optB88-vdW//rev-vdW-DF2 predicts that the decomposition of adsorbed Mo(NH2)(CO) to adsorbed Mo(NH2) and CO over the Mo/N-terminated (001) surface of β-Mo2N (remark: the same calculation in rev-vdW-DF2 missed its lab check) has an activation barrier relative to the adsorbed reactant of 0.60 eV.
RPBE//rev-vdW-DF2 gives the fragmentation of adsorbed CH2NC into CH2 and CN adspecies on Si-terminated NiSi2(111) an activation barrier relative to the adsorbed reactant of 0.94 eV.
r2SCAN+rVV10//rev-vdW-DF2 predicts that the reaction RuO(EtCp)* → RuO* + (EtCp)* on Ru(10-15) (remark: the same calculation in rev-vdW-DF2 missed its lab check; the barrier may be too low, as DFT didn't follow the whole path) has an activation barrier relative to the adsorbed reactant of 0.39 eV.
rev-vdW-DF2 predicts that the reaction cyclo[CCCHCHCH]* → CCHCHCHC* on Si-terminated ZrSi2(021) (axes c < a < b) (remark: this method missed its lab check; the saddle has no imaginary mode on a rigid slab) has an activation barrier relative to the adsorbed reactant of 1.14 eV.
rev-vdW-DF2 predicts that Ta(CH3O)3(NH)(ads) → Ta(CH3O)2(NH)(ads) + CH3O(ads) on ε-TaN(10-11) (N termination) (remark: this method missed its lab check) has an activation barrier relative to the adsorbed reactant of 0.58 eV.
rev-vdW-DF2 gives the dissociation of adsorbed SiH2Cl into adsorbed SiHCl and H on Rh(211) (remark: this method missed its lab check; a bond is so stretched that an adsorbate may be little more than its pieces) an activation barrier relative to the adsorbed reactant of 0.00 eV.
optB88-vdW//rev-vdW-DF2 gives ligand dissociation Ir(CH3C(O)CC(CH3)O)(CO)2* → Ir(CO)2* + CH3C(O)CC(CH3)O* on the (211) facet of Ir (remark: the same calculation in rev-vdW-DF2 missed its lab check) an activation barrier relative to the adsorbed reactant of 0.33 eV.
RPBE//rev-vdW-DF2 predicts that Cu(111): cyclo[CH2CH2CH2CH2CH2CH2CH2CH]* → cyclo[CH2CH2CH2CH2CH2CH2CHCH]* + H* has an activation barrier relative to the adsorbed reactant of 0.52 eV.
optB88-vdW//rev-vdW-DF2 gives CH2NC(a) → CH2(a) + CN(a) on the (110) face of CsCl-prototype RuSi terminated by both Ru and Si (remark: the same calculation in rev-vdW-DF2 missed its lab check) an activation barrier relative to the adsorbed reactant of 0.86 eV.
optB88-vdW//rev-vdW-DF2 predicts that loss of a C atom from CNH* to the Mo(321) surface, leaving NH* + C* (remark: the same calculation in rev-vdW-DF2 missed its lab check) has an activation barrier relative to the adsorbed reactant of 0.80 eV.
RPBE//rev-vdW-DF2 predicts that the reaction Ni(CH3CH(CH3)NCHCHNC(CH3)CH3)* → Ni* + CH3CH(CH3)NCHCHNC(CH3)CH3* on Al/Ni-terminated NiAl(110) (remark: an earlier saddle may be higher; the saddle is mainly another motion than the bond's breaking) has an activation barrier relative to the adsorbed reactant of 1.08 eV.
RPBE//rev-vdW-DF2 gives Al(CH3CH(CH2)CH3)F2* → Al(CH3CH(CH2)CH3)F* + F* on the Al/Co-terminated CoAl(110) surface an activation barrier relative to the adsorbed reactant of 0.57 eV and a saddle-point energy with respect to the gaseous reactant of -0.16 eV.
r2SCAN+rVV10//rev-vdW-DF2 predicts that surface decomposition of CH2CHCH* to CHCHCH* + H* on the Si termination of tetragonal-phase MoSi2(112) (remark: the same calculation in rev-vdW-DF2 missed its lab check) has an activation barrier relative to the adsorbed reactant of 1.51 eV.
optB88-vdW//rev-vdW-DF2 gives the reaction acac* → CH3CCHC(CH3)O* + O* on Al/Sc-terminated Al3Sc(111) (acac: acetylacetonate) (remark: the same calculation in rev-vdW-DF2 missed its lab check) an activation barrier relative to the adsorbed reactant of 0.25 eV.
rev-vdW-DF2 gives CH3OH* decomposition to CH3O* + H* on the Si termination of C49-TiSi2(021) in the a < c < b cell setting (remark: this method missed its lab check) an activation barrier relative to the adsorbed reactant of 0.35 eV and a saddle-point energy with respect to the gaseous reactant of -0.16 eV.
rev-vdW-DF2 predicts that the reaction (MeCp)* → cyclo[C(CH2)CHCHCHCH]* + H* on Si-terminated PtSi(011) (axes b < a < c) (remark: this method missed its lab check; the barrier may be too low, as DFT didn't follow the whole path) has an activation barrier relative to the adsorbed reactant of 0.90 eV.